Calculated properties

- orthorhombic lanthanum monogermanide (space group No. 62): HISS+SOC average DOS within approximately ±0.4 eV of the Fermi level 0.585 states/eV per atom
- tetragonal Ti2Ag (space group No. 139), rhodium dopant on a silver site, substitution level 1/9: HSE06 average DOS within approximately ±0.4 eV of the Fermi level 0.402 states/eV per atom
- tetragonal RuCo2NiAl4 (space group No. 123), manganese dopant on a ruthenium site, substitution level 1/4: r2SCAN degree of spin polarisation around EF 10.07 %, total magnetic moment per cell 7.684 μ_B, maximum local spin moment 3.049 μ_B
- hexagonal rubidium hexafluorogermanate (space group No. 186), radium dopant on a rubidium site (site 1 of 2), substitution level 1/8: HSE06 unit cell dimension a 6.055 angstrom, cell length c 9.759 angstrom, mean dopant–neighbour distance over the 12 closest atoms 3.004 angstrom, volume change per atom 0.297 %
- Rh3Pd (space group P4/mmm), (110) surface, 5.7 Å film: HISS WF 4.94 eV
- layered perovskite distrontium ruthenate, yttrium dopant on a strontium site, substitution level 1/10: N12 average DOS within approximately ±0.4 eV of the Fermi level 0.491 states/eV per atom
- FeAs2O (space group Pmc21), neutral O vacancy, 32-atom cell: HSE03 calculated widest DOS gap near the Fermi level EF 0.894 eV, calculated electronic gap between occupied and empty levels 0.894 eV, total magnetic moment per cell 0.000 μ_B, maximum local spin moment 3.416 μ_B
- alpha′-gallium(III) sulfide (space group No. 9), cadmium dopant on a gallium site (site 2 of 2), substitution level 1/12: r²SCAN+rVV10 (remark: doubtful) calculated widest DOS gap near the Fermi level EF 2.256 eV [experimental value: undoped Ga2S3 (Cc): band gap 2.8 eV]
- tetragonal BaNaSF (space group No. 129): Hartree-Fock calculated band gap 10.71 eV
- orthorhombic ordered Hf1.5Zr0.5Co (space group No. 26), rhodium dopant on a cobalt site (next to 5 Hf and 2 Zr), substitution level 1/8: optB88-vdW average DOS within approximately ±0.4 eV of the Fermi level 0.780 states/eV per atom
- MgTiIrGa (space group F-43m), (110) surface, 19.7 Å film: GAM WF 3.84 eV
- orthorhombic K2CuVS4 (space group No. 70), arsenic dopant on a sulfur site, substitution level 1/16: r2SCAN total magnetic moment per cell 1 μ_B, maximum local spin moment 0.305 μ_B
- orthorhombic Pd3AuIn (space group No. 63): PBEsol average DOS within approximately ±0.2 eV of the Fermi level 0.459 states/eV per atom, modulus of rigidity (Hill average) 41.09 GPa, E_Hill 113.5 GPa, Poisson's ratio (Voigt–Reuss–Hill average) 0.381, longitudinal wave velocity of the polycrystalline aggregate 4.085 km/s, vt (polycrystal) 1.790 km/s
- cubic Ca12Sn3SiO4 (space group No. 229): PBEsol bulk elastic modulus 61 GPa
- tetragonal HfCuSi2 (100) surface (space group No. 129), thickness t = 7.3 Å: PBEsol WF 4.45 eV
- hexagonal IrRhZn4Si2 (11-20) surface (space group No. 187), thickness t = 10.1 Å: SOGGA (remark: doubtful: it includes the strain energy of another functional's geometry) surface energy γ 1.81 J m-2